Within PBEsol, Mn3 cluster on Pt(111) (lowest-lying isomer found, unreacted with the support) (remark: the same calculation in r2SCAN+rVV10 missed its lab check) is found to have a binding energy per atom against isolated adatoms (positive if bound) of 0.00 eV, an energy to detach one atom as an isolated adatom of 0.08 eV and a binding energy per atom against free atoms (positive if bound) of 4.36 eV.
a silicon dangling bond with two O back-bonds and one Si back-bond near the SiO₂/Si(110) interface (1.4 Å into the amorphous SiO2 from interface 1, total charge 0, reaction: Si• + NH3 → Si-NH2 + H) was studied in RPBE (remark: one path at one site in one model; the bonds that change differ from those named; the released atom ends up bonded, not free; only one step of a longer route, starting from an intermediate; not checked against measurements), where its energy of the transition state relative to the neutral dangling bond alone and NH3 in the gas equals 1.08 eV.
Within r²SCAN with semicore states, an O atom (bonded to 2 In and 2 Ga at 1.93 to 2.27 Å) in amorphous indium-gallium oxide (3:1 In:Ga) (defect-free quenched configuration #8) (remark: such values missed their lab check; a learned potential made the glass) is found to have a quadrupole coupling C_Q of ¹⁷O of 1.03 MHz.
Within r2SCAN, Y in solid solution in Zr (zirconium) (P6₃/mmc) (remark: this method missed its lab check on differences between solutes) is found to have an equilibrium activation energy of diffusion by vacancies, from its most stable site of 2.89 eV.
Within HSE06 on r²SCAN geometries, a Ga atom (neighbours O at 1.90, 1.90, 1.91, 1.99 and 2.09 Å; nearest metal Ga at 2.92 Å; 4.23 Å from the defect) at an O vacancy holding one H (charge 0; as H on metal; the missing O was bonded to 4 Ga; nearest metals Ga at 1.9 Å, Ga at 2.1 Å, Ga at 2.5 Å, Ga at 2.5 Å and Ga at 2.6 Å) in amorphous indium-gallium oxide (1:5 In:Ga) (remark: a learned potential made the glass; it may ionize in a larger cell; this form is never the stable one in HSE06) is found to have a net s spin on the atom (in its PAW sphere) of 0.010 electrons, a net p spin on the atom (in its PAW sphere) of 0.006 electrons and a net d spin on the atom (in its PAW sphere) of 0.001 electrons.
Within r2SCAN, substitutional S on the Si site at the 30° Shockley partial dislocation in Si (elemental silicon) (Fd3̄m) (Burgers vector 1/6⟨112⟩, line along ⟨110⟩, glide plane (111), core structure: glide set, with its core atoms paired along the line, one defect per 15.4 Å of line) (remark: this method missed its lab check) is found to have a binding energy to the dislocation (positive if they attract, Fermi level 0.14 eV above the valence band) of 0.75 eV and a binding energy to the dislocation (positive if they attract, Fermi level 0.73 eV above the valence band) of 1.28 eV.
Within PBEsol, a single Hf adatom at an A step (with a square microfacet) of Re(0001) (remark: the same calculation in r2SCAN+rVV10 missed its lab check on metal adatoms) is found to have an adsorption energy at the step's foot, from the free atom (negative if bound) of -8.191 eV.
Within PBE0-D3(BJ)//ωB97X-D3(BJ), the homogeneous gas-phase protolytic reaction between InCl₃ and CH₃SH producing In(CH₃S)Cl₂ and HCl is found to have a reaction enthalpy at 298 K of 14.8 kJ/mol.
Within HSE06 on r²SCAN geometries, a Zn atom (bonded to 4 O; 3.44 Å from the defect) at an O vacancy holding two H (charge +2; as one H on metal and a hydroxyl; the missing O was bonded to 1 Ga and 3 Zn; nearest metals Ga at 1.7 Å, Zn at 2.1 Å, Zn at 2.1 Å, Zn at 2.3 Å and Zn at 3.4 Å) in amorphous gallium-zinc oxide (1:5 Ga:Zn) (remark: such values missed their lab check; a learned potential made the glass; the sign means little, as η is near 1) is found to have a quadrupole coupling C_Q of ⁶⁷Zn of -14.9 MHz.
H₃PO₄-induced splitting of WO₂(OH)-OWO₂OH (WO₃ model cluster) at its W–O bond under aqueous conditions (explicit solvation by 6 further H2O, 1 mol dm⁻³ etchant, mechanism in which the metal first coordinates the new ligand) was studied in ωB97M-V/C-PCM//B3LYP-D4 (remark: this method missed its lab check; includes the metal's uptake of water; the metal may hold too few waters; forms with a further bridge, which can be much lower, were left out), where its Gibbs energy of the reactant complex relative to the separated reactants (25 °C) equals -99.1 kJ/mol, its Gibbs energy of the first transition state relative to the separated reactants (W-O forms, 25 °C) equals -66.2 kJ/mol, its Gibbs energy of the intermediate relative to the separated reactants (with the bond whole and a new group other than water on the metal, 25 °C) equals -109.4 kJ/mol and its Gibbs energy of the product complex relative to the separated reactants (25 °C) equals -89.0 kJ/mol.
Within r2SCAN, chromium at the coincidence-lattice interface of rhodium (111) with the titanium-terminated (111) face of TiN (one solute per 1.00 nm² of interface, lattice-matched at 16:13 surface cells with a 13.9° twist, mismatch strain of -0.4% and -0.4% taken up by TiN) (remark: this method missed its lab check; an idealized interface, with no sites tried inside the TiN; the conductor would break within itself first) is found to have a Rice-Wang change in the work of separation per solute atom (negative if embrittling) (solute on the TiN fracture surface) of 1.14 eV and a change in the work of separation per area (solute on the TiN fracture surface) of 0.18 J/m².
An O atom (bonded to 2 In and 1 Ga; 3.00 Å from the defect) at an O vacancy holding one H (charge +1; as H on metal; the missing O was bonded to 3 In; nearest metals In at 2.0 Å, In at 2.1 Å, In at 2.4 Å, Ga at 3.1 Å and Zn at 3.3 Å) in amorphous In-Ga-Zn-O (In:Ga:Zn = 2:3:1) was studied in HSE06 on r²SCAN geometries (remark: such values missed their lab check; a learned potential made the glass), where its quadrupole coupling C_Q of ¹⁷O equals 6.62 MHz.
The reaction HF(g) → F(surface) + 1/2 H2(g) on F-covered Ag(111) at a coverage of 1.2 F atoms/nm², starting from the clean surface (0.86 nm^2 surface supercell) was studied in RPBE//r²SCAN+rVV10 (remark: r2SCAN+rVV10 missed its lab check), where its mean reaction energy (from zero up to this coverage) equals 0.46 eV.
Hf on the La site (Hf(La)) in hexagonal lanthanum sesquioxide (spin state with total moment 0 μB for defect charge +1 and 1 μB for defect charge 0, metastable form of the defect at charge +1) was studied in r2SCAN (remark: a lower state was found; one charge is never the lowest (negative U); this method missed its lab check), where its transition level above valence band (+1/0) equals 4.02 eV and its transition level below conduction band (+1/0) equals 0.20 eV.
Within HSE06, Mg on the Hf site neighboring Ti on the Hf site (Mg(Hf)–Ti(Hf)) in baddeleyite-type hafnium(IV) oxide (spin state with total moment 0 μB for defect charge 0 and 1 μB for defect charge -1, metastable form of the defect at charge 0) (remark: may be a broken-symmetry spin state; one charge is never the lowest (negative U)) is found to have a transition level above valence band (0/-1) of 0.57 eV and a transition level below conduction band (0/-1) of 5.15 eV.
The etch step (*C)3Si• + BCl3(g) → (*C)3SiCl + BCl2(g) (the dangling bond taking Cl from BCl3) on hydrogen-terminated 4H-SiC(0001) with one Si-H bond per top-layer Si atom (supercell cross-section 0.98 nm²) was studied in RPBE//r²SCAN+rVV10 (remark: not checked against measurements; on the hexagonally stacked one of this polytype's two terraces), where its adsorption energy before reaction (negative if bound) equals 0.13 eV, its reaction energy (from the separated reactants to the separated products) equals 0.57 eV, its reaction energy (from the separated reactants to the adsorbed products, before desorption) equals 0.70 eV and its desorption energy of the gaseous product equals -0.12 eV.